[the RPA on a reaction (on r²SCAN's orbitals, with some energies from r²SCAN)] Cs2MgH4 [I4/mmm] (remark: from its rivals): mean energy to give off all its H2 by the RPA = 1.23 eV per molecule
[the RPA on a reaction (on r²SCAN's orbitals, with some energies from r²SCAN)] monoclinic K2Mg3H8 [C2/m] (remark: from its rivals): mean energy to give off all its H2 by the RPA = 1.14 eV per molecule
[the RPA on a reaction (on r²SCAN's orbitals)] K2MgH4 [I4/mmm]: mean energy to give off all its H2 by the RPA = 1.25 eV per molecule
[the RPA on a reaction (on r²SCAN's orbitals, with some energies from r²SCAN)] tetragonal Cs3Mg2H7 [I4/mmm] (remark: from its rivals): mean energy to give off all its H2 by the RPA = 1.25 eV per molecule
[the RPA on a reaction (on r²SCAN's orbitals, with some energies from r²SCAN)] Rb2KMg3H9 [P63/mmc], reaction: emptying_H2 (remark: from its rivals): mean energy to give off all its H2 by the RPA = 1.19 eV per molecule
[the RPA on a reaction (on r²SCAN's orbitals)] KMgH3 [Pm-3m]: mean energy to give off all its H2 by the RPA = 1.23 eV per molecule
[the RPA on a reaction (on r²SCAN's orbitals)] LiMnH3 [Pmmn]: mean energy to give off all its H2 by the RPA = 0.54 eV per molecule
[the RPA on a reaction (on r²SCAN's orbitals, with some energies from r²SCAN)] β-silylpotassium (remark: from its rivals and with the correction of another form of a product): mean energy to give off all its H2 by the RPA = 0.59 eV per molecule
[the RPA on a reaction (on r²SCAN's orbitals)] Rb2LiAlH6 [P-3m1]: mean energy to give off all its H2 by the RPA = 1.07 eV per molecule
[the RPA on a reaction (on r²SCAN's orbitals, with some energies from r²SCAN)] orthorhombic ordered Na0.8Li0.2H [Immm] (remark: from its rivals): mean energy to give off all its H2 by the RPA = 1.41 eV per molecule
[the RPA on a reaction (on r²SCAN's orbitals, with some energies from r²SCAN)] tetragonal Li4RuH5 [I4/m] (remark: from its rivals): mean energy to give off all its H2 by the RPA = 1.53 eV per molecule
[the RPA on a reaction (on r²SCAN's orbitals, with some energies from r²SCAN)] orthorhombic Rb2AlH5 [Pnma], reaction: emptying_H2 (remark: from its rivals): mean energy to give off all its H2 by the RPA = 1.01 eV per molecule
[the RPA on a reaction (on r²SCAN's orbitals)] cubic Na2LiAlH6 [Fm-3m]: mean energy to give off all its H2 by the RPA = 0.94 eV per molecule
[the RPA on a reaction (on r²SCAN's orbitals)] Cs2PdH6 [Fm-3m]: mean energy to give off all its H2 by the RPA = 0.67 eV per molecule